Crystal & Space group & Functional & Result \\
\hline
SrMgAgIn$_{2}$ & Imm2 & r²SCAN & reflectivity at 450 nm 55 %; reflectivity at 550 nm 59 %; reflectivity at 633 nm 56 %; reflectivity at 650 nm 55 % \\
TlCmW$_{2}$O$_{8}$ & C2/c & r²SCAN & abs(m$_{s}$) on Cm (SOC) 6.25 Bohr magnetons \\
Ti$_{6}$CoAs$_{2}$ & P$\bar{6}$2m & r²SCAN & n(Ti 3d) per atom summed over filled states 3.0; mean energy of the filled titanium 3d states measured from the Fermi level -1.61 eV; n(Co 3d) per atom summed over filled states 7.9; mean energy of the filled cobalt 3d states measured from the Fermi level -2.28 eV; n(As 4s) per atom summed over filled states 1.5; mean energy of the filled arsenic 4s states measured from the Fermi level -11.98 eV \\
MgCuAg2 & I4/mmm & r²SCAN & elastic shear modulus 30.5 GPa; Young's modulus 82.6 GPa; Poisson ratio (ν) 0.35; crystallographic density D$_{x}$ 7.89 g/cm^3; bulk modulus (K) 94.4 GPa; elastic anisotropy (universal index) 3.0 \\
Sc$_{6}$C$_{2}$Sb$_{3}$ & I4/mmm & r²SCAN & n(Sc 3d) per atom summed over filled states 1.8; n(C 2p) per atom summed over filled states 3.5; mean energy of the filled carbon 2p states measured from the Fermi level -2.54 eV; n(Sb 5s) per atom summed over filled states 1.6; mean energy of the filled antimony 5s states measured from the Fermi level -9.94 eV; n(Sb 5p) per atom summed over filled states 4.1 \\
C$_{10}$H$_{20}$O$_{3}$S$_{2}$ & P$\bar{1}$ & r2SCAN+rVV10 & volume per atom 8.5 A^3/atom \\
Rh2TaIn & P4/mmm & r²SCAN & color coordinate L* 79; color coordinate a* 0.00; CIELAB b* 6; C* (CIELAB color) 6 \\
CrMnAs & F$\bar{4}$3m & HSE & calculated VBM–CBM gap 0.00 eV \\
K$_{2}$NaFeF$_{6}$ & Fm$\bar{3}$m & r2SCAN+U & largest magnetic moment from the spin density integrated over an atomic sphere 4.08 Bohr magnetons \\
Pd9Au2Zn & P4/mmm & r²SCAN & n(Pd 4d) per atom summed over filled states 9.4; mean energy of the filled palladium 4d states measured from the Fermi level -2.38 eV; n(Au 5d) per atom summed over filled states 9.7; mean energy of the filled gold 5d states measured from the Fermi level -4.04 eV; n(Zn 3d) per atom summed over filled states 10; mean energy of the filled zinc 3d states measured from the Fermi level -6.92 eV \\
Sc$_{2}$NiAs$_{2}$ & P6$_{3}$/mmc & r²SCAN & electronic DOS at the Fermi energy 0.25 per eV per atom \\
SrLaCoRuO6 & Pc & r2SCAN+U & ⟨q$_{Bader}$⟩(Sr) 1.63 e; ⟨q$_{Bader}$⟩(La) 2.17 e; ⟨q$_{Bader}$⟩(Co) 1.44 e; ⟨q$_{Bader}$⟩(Ru) 2.07 e; ⟨q$_{Bader}$⟩(O) -1.22 e \\